Computed values

## Ti3SiC, (001) film, about 12 Å thick (on the ordered crystal's own axes)
DFT-PBEsol results
work function: 4.0 eV

## CaAuAs (P-6m2), (11-20) slab, 6.5 Å film
rev-vdW-DF2 results
remark: doubtful
work function: 4.0 eV

## In2BiTe (Cmcm), (001) slab, 15.3 Å film
r2SCAN+D4 results
work function: 4.4 eV

## TiAg2 (P6/mmm), (10-11) surface, 8.9 Å film
rev-vdW-DF2 results
work function: 4.6 eV

## Pd7AlGe2 (I4/mmm), (100) slab, 4.0 Å film
DFT (r2SCAN) results
work function: 4.6 eV

## MgScAu2Si2 (P-6m2), (11-20) slab, 6.3 Å film
hybrid DFT (HSE06) results
work function: 4.3 eV

## Sc3Zn2Ga (P-3m1), (11-20) slab, 4.7 Å film
BEEF-vdW results
work function: 3.8 eV

## La8Zn (I4/mmm), (110) slab, 22.6 Å film
r2SCAN+SOC results
work function: 2.9 eV

## UCuAs2 (P4/nmm), (100) slab, 7.8 Å film
DFT-PBEsol results
work function: 4.2 eV

## AuCuSn2 (R-3), (11-20) slab, 3.7 Å film
hybrid DFT (HSE06) results
work function: 4.4 eV

## Ti4Rh5Al (P4/mmm), (110) slab, 8.2 Å film
r2SCAN+SOC results
work function: 4.3 eV

## FeCo2Pt, (100) film, about 7 Å thick, with Mn for the outermost Fe
DFT-PBEsol results
work function: 4.8 eV

## PtNi3 (I4/mmm), (100) slab, 5.4 Å film
DFT-PBEsol results
work function: 5.2 eV

## Ba4CaZn, slab model of the (101) surface, about 8 Å thick (on the ordered crystal's own axes)
DFT (r2SCAN) results
work function: 2.3 eV

## Au2SnSb (R-3m), (11-20) slab, 6.1 Å film
DFT-PBEsol results
work function: 4.7 eV

## HfPtGe (P-62m), (10-10) slab, 11.6 Å film
HISS results
work function: 3.8 eV

## MgRuO4 (P2/c), (001) slab, 5.0 Å film
AM05 results
work function: 5.4 eV

## Sr4YTe5 (I4/m), (110) slab, 7.2 Å film
DFT-PBEsol results
work function: 2.3 eV

## NbWMo3 (I4mm), (100) surface, 11.1 Å film
r2SCAN+SOC results
work function: 3.9 eV

## Sr3Co2O4Cl2, slab model of the (101) surface, about 8 Å thick, with Ni for the outermost Co
hybrid DFT (HSE06) results
remark: doubtful: the run may have ended in a false, metastable or unconverged electronic or spin state
work function: 3.9 eV

## Ag4Cu (P4/mmm), (110) slab, 8.0 Å film
hybrid DFT (HSE06) results
work function: 4.1 eV

## MgZrNi2 (Fm-3m), (110) surface, 4.4 Å film
BEEF-vdW results
work function: 3.9 eV

## Pt3Ni (Pmmm), (110) slab, 6.6 Å film
r2SCAN+rVV10 results
work function: 5.5 eV

## In3Ga3SSe5, Pb atom occupying a Ga lattice site (Pb_Ga) (next to 1 In, 2 S and 1 Se) in a sheet, 1 in 9
DFT (r2SCAN) results
work function: 5.1 eV